Crystal & Space group & Method & Result & observed \\
\hline
AgMoO6As & Pnma & an independent-particle absorption spectrum (r²SCAN, shifted to HSE06's gap) & Δn at 589 nm 0.210; real part of the complex refractive index at 589 nm 2.12; calculated optical absorption edge minus bandgap 0.21 eV & - \\
Zn2SrK2O4 & C2/m & an independent-particle absorption spectrum (r²SCAN, shifted to HSE06's gap) & Δn at 589 nm 0.111; real part of the complex refractive index at 589 nm 1.80; calculated optical absorption edge minus bandgap 0.08 eV & - \\
Al3CaLiN4 & I41/a & an independent-particle absorption spectrum (r²SCAN, shifted to HSE06's gap) & Δn at 589 nm 0.054; real part of the complex refractive index at 589 nm 2.13; calculated optical absorption edge minus bandgap 0.47 eV & - \\
tricarbon tetranitride (C3N4) & P-6m2 & an independent-particle absorption spectrum (r²SCAN+rVV10, shifted to HSE06's gap) & Δn at 589 nm 0.770; real part of the complex refractive index at 589 nm 2.19; calculated optical absorption edge minus bandgap 0.44 eV & - \\
α-tellurium(IV) oxide & P41212 & an independent-particle absorption spectrum (r²SCAN, shifted to HSE06's gap) & Δn at 589 nm 0.126; real part of the complex refractive index at 589 nm 2.29; calculated optical absorption edge minus bandgap 0.06 eV & size of the birefringence = 0.16 (paratellurite, single crystal, at 589 nm), refractive index = 2.26 (at 633 nm) \\
alpha-tin(II) oxide & P4/nmm & an independent-particle absorption spectrum (r²SCAN, shifted to HSE06's gap) & Δn at 589 nm 0.284; real part of the complex refractive index at 589 nm 2.85; calculated optical absorption edge minus bandgap 2.11 eV & refractive index = 2.78 (at 589 nm) \\
LiNaSi2C4 & P3m1 & an independent-particle absorption spectrum (r²SCAN+rVV10, shifted to HSE06's gap) & Δn at 589 nm 0.090; real part of the complex refractive index at 589 nm 2.57; calculated optical absorption edge minus bandgap 0.00 eV & - \\
CsAu3Te2 & P-3m1 & an independent-particle absorption spectrum (r²SCAN+rVV10, shifted to HSE06's gap) & Δn at 589 nm 0.096; real part of the complex refractive index at 589 nm 2.98; calculated optical absorption edge minus bandgap 0.23 eV & - \\
Nb2Ti3ZnO12 & Cmmm & an independent-particle absorption spectrum (r²SCAN, shifted to HSE06's gap) & Δn at 589 nm 0.253; real part of the complex refractive index at 589 nm 2.51; calculated optical absorption edge minus bandgap 0.50 eV & - \\
NbSnCl7 & Cm & an independent-particle absorption spectrum (r²SCAN+rVV10, shifted to HSE06's gap) & Δn at 589 nm 0.133; real part of the complex refractive index at 589 nm 2.31; calculated optical absorption edge minus bandgap 0.08 eV & - \\
CuP4S3Br & P-1 & an independent-particle absorption spectrum (r²SCAN+rVV10, shifted to HSE06's gap) & Δn at 589 nm 0.259; real part of the complex refractive index at 589 nm 2.57; calculated optical absorption edge minus bandgap 0.19 eV & - \\
Ga3Nb3Si2O13 & P-62m & an independent-particle absorption spectrum (r²SCAN, shifted to HSE06's gap) & Δn at 589 nm 0.215; real part of the complex refractive index at 589 nm 2.44; calculated optical absorption edge minus bandgap 0.57 eV & - \\
KIBr2 & P4/mmm & an independent-particle absorption spectrum (r²SCAN+rVV10, shifted to HSE06's gap) & Δn at 589 nm 1.770; calculated optical absorption edge minus bandgap 1.32 eV & - \\
NbCuLi2S4 & P31 & an independent-particle absorption spectrum (r²SCAN, shifted to HSE06's gap) & Δn at 589 nm 0.026; real part of the complex refractive index at 589 nm 2.24; calculated optical absorption edge minus bandgap 0.20 eV & - \\
HfIn2Br6 & P-3 & an independent-particle absorption spectrum (r²SCAN+rVV10, shifted to HSE06's gap) & Δn at 589 nm 0.109; real part of the complex refractive index at 589 nm 2.31; calculated optical absorption edge minus bandgap 0.39 eV & - \\
CaLi2TeI2 & I4/mmm & an independent-particle absorption spectrum (r²SCAN+rVV10, shifted to HSE06's gap) & Δn at 589 nm 0.075; real part of the complex refractive index at 589 nm 2.23; calculated optical absorption edge minus bandgap 0.02 eV & - \\
Cu6W5S10Br6 & Cm & an independent-particle absorption spectrum (r²SCAN+rVV10, shifted to HSE06's gap) & Δn at 589 nm 0.503; real part of the complex refractive index at 589 nm 2.92; calculated optical absorption edge minus bandgap 0.48 eV & - \\
SnCdSBr2 & Cmcm & an independent-particle absorption spectrum (r²SCAN+rVV10, shifted to HSE06's gap) & Δn at 589 nm 0.086; real part of the complex refractive index at 589 nm 2.54; calculated optical absorption edge minus bandgap 0.24 eV & - \\
RaTeI & Pnma & an independent-particle absorption spectrum (r²SCAN+rVV10, shifted to HSE06's gap) & Δn at 589 nm 1.671; real part of the complex refractive index at 589 nm 3.36; calculated optical absorption edge minus bandgap 0.58 eV & - \\
rubidium tetrabromopalladate(II) (Rb2PdBr4) & P4/mmm & an independent-particle absorption spectrum (r²SCAN+rVV10, shifted to HSE06's gap) & Δn at 589 nm 0.297; real part of the complex refractive index at 589 nm 1.86; calculated optical absorption edge minus bandgap 0.92 eV & - \\
tin hexaselenohypodiphosphate (Sn2P2Se6) & P21/c & an independent-particle absorption spectrum (r²SCAN+rVV10, shifted to HSE06's gap) & Δn at 589 nm 0.249; real part of the complex refractive index at 589 nm 3.80; calculated optical absorption edge minus bandgap 0.29 eV & - \\
Cd2HgBr6 & P-31m & an independent-particle absorption spectrum (r²SCAN+rVV10, shifted to HSE06's gap) & Δn at 589 nm 0.028; real part of the complex refractive index at 589 nm 2.15; calculated optical absorption edge minus bandgap 0.40 eV & - \\
gold(III) phosphate (AuPO4) & C2/c & an independent-particle absorption spectrum (r²SCAN+rVV10, shifted to HSE06's gap) & Δn at 589 nm 0.317; real part of the complex refractive index at 589 nm 2.03; calculated optical absorption edge minus bandgap 0.13 eV & - \\
TiCdCs2Se4 & Imm2 & an independent-particle absorption spectrum (r²SCAN, shifted to HSE06's gap) & Δn at 589 nm 0.126; real part of the complex refractive index at 589 nm 2.25; calculated optical absorption edge minus bandgap 0.15 eV & - \\